Computed values

| Crystal | System | Theory | a-axis lattice constant [angstrom] | c [angstrom] | Mean dopant-site bond length (CN = 6) [angstrom] | Relative change in volume per atom [%] |
|---|---|---|---|---|---|---|
| NiAs-type TiS | substitutional Sn on the Ti site, sublattice concentration 1/18 | r2SCAN | 3.319 | 6.448 | 2.650 | 3.765 |